Calculations on Ba2H2O2BrCl (P3m1) (2 + 2 superlattice) with PBEsol+D3(BJ) yield an E_f of -2.34 eV/atom.

Calculations on Ta4VW (Pmmm) (1 + 1 superlattice) with r²SCAN+D3(BJ)-ATM yield an E_f of -0.01 eV/atom.

With PET-OMat-S (machine-learned potential), we obtain for ZnSnTe2 (R-3m) (1 + 1 superlattice) a B0 of 44 GPa.

Calculations on AuRhS2 (P2/c) with PBEsol+DMFT yield a calculated electronic band gap of 0.00 eV.

With PBEsol, we obtain for Ca6S5 (C2/m) (remark: doubtful: the gap is so narrow that the bands may be inverted) a direction-averaged hole mass mh (harmonic mean) of 1.902 m0.

With r²SCAN, we obtain for RuInSn (P4/mbm) (1 + 1 superlattice) a volume of 20.3 Å³/atom.

Calculations on MnGaB (C2/m) with PET-OMat-S (machine-learned potential) yield a polycrystalline shear modulus in the Voigt-Reuss-Hill approximation of 86.69 GPa, an aggregate Young's modulus Y (VRH) of 215.3 GPa, a Γ-point frequency of the computational cell's topmost phonon branch of 911.0 cm^-1, a Voigt-Reuss-Hill Poisson ratio ν_VRH of 0.242, a polycrystalline longitudinal sound velocity of 6.042 km/s and a shear sound speed (polycrystalline) of 3.526 km/s.

With WC, we obtain for TaPd2Ni (I4/mmm) a density of states N(E) averaged over approximately EF ± 0.4 eV of 0.467 states/eV per atom.

Calculations on a sheet of Ni2SnTe2 (two layers, turned 180°, Te over Ni) with r²SCAN+D3(BJ) yield a work function Φ of 5.01 eV.

Calculations on Zn2SiGeP4 (Pc) (2 + 2 superlattice) with LDA yield a density of states N(E) averaged over approximately EF ± 0.4 eV of 0.152 states/eV per atom.

Calculations on NiPtO4 (P-3m1) (4 + 4 superlattice) with HISS+SOC yield a calculated electronic band gap of 1.73 eV.

Calculations on germanium carbide (Cmmm) with HSE06 yield a calculated electronic band gap of 0.89 eV.